First-principles data

## α-cristobalite SiO2(101) with 4.9 single silanols per nm², band of the O-H stretch of weakly hydrogen-bonded OH bonded to Si (the highest in wavenumber of 3 such; 2 modes per cell) at the reacting site after the step Zr-O-H* + HfCl4 → Zr-O-HfCl3* + HCl (earlier: ZrCl4 binds at O-H and loses Cl as HCl, then H2O replaces the grafted group's Cl with OH, releasing HCl (three times)), 1.6 nm² cell
DFT (PBEsol) results
remark: such values missed their lab check in r2SCAN+rVV10; the product may have lower forms
intensity-weighted mean harmonic frequency: 3604 cm⁻¹

## Ru(0001)-(2×2)-O (hcp hollow, 1/4 ML), band of the antisymmetric deformation of CH3 bonded to N (mixed with the umbrella of CH3 bonded to N; the higher in wavenumber of 2 such; 16 modes per cell) at the reacting site after the step Hf(NMe2)4 → Hf(NMe2)3* + NMe2*, 1.0 nm² cell
DFT (PBEsol) results
remark: such values missed their lab check in r2SCAN+rVV10; the product may have lower forms
intensity-weighted mean harmonic frequency: 1415 cm⁻¹